First-principles data

RbK2AgCr2O8 [P-3m1] by vdW-DF-cx → E<sub>mix</sub> (ref. K<sub>3</sub>AgCr<sub>2</sub>O<sub>8</sub> and Rb<sub>3</sub>AgCr<sub>2</sub>O<sub>8</sub>, both P-3m1) -3.980 meV per atom